Calculated properties

| Crystal | Symmetry | Case | Theory | Result |
|---|---|---|---|---|
| ordered Mg$_{0.75}$Cd$_{0.25}$Te | P$\bar{4}$3m, No. 215 | silicon in an interstitial position, ordered alloy | r²SCAN+rVV10 | Q$_{Bader}$(Si), q = +2 0.35 e; Q$_{Bader}$(Si), q = +1 0.13 e; Q$_{Bader}$(Si), q = 0 -0.01 e; Q$_{Bader}$(Si), q = -1 -0.53 e; Q$_{Bader}$(Si), q = -2 -0.94 e |
| cubic La2O3 | Ia-3 | interstitial Si | DFT (r2SCAN) | Q$_{Bader}$(Si), q = +4 3.29 e |